| crystal | space group | system | theory | remark | VBM depth below vacuum [eV] |
|---|---|---|---|---|---|
| WSSe | Cm | sheet, 2 layers | optB88-vdW | doubtful | 4.8 |